Computed values

Q: What does HSE06 on r2SCAN geometries give for an O atom (bonded to 3 In and 1 Zn; 2.77 Å from the defect) at an O vacancy holding one H (charge -1; as H on metal; the missing O was bonded to 4 In; nearest metals In at 1.7 Å, In at 1.9 Å, In at 2.2 Å, In at 3.1 Å and In at 3.7 Å) in amorphous indium gallium zinc oxide with an atomic ratio of In:Ga:Zn = 10:1:1 (remark: such values missed their lab check; a learned potential made the glass; it may ionize in a larger cell; metals trap two of the electrons, and in HSE06 such forms are almost never as stable as charge +1)?
A: The ¹⁷O quadrupolar coupling constant C_Q is -2.59 MHz.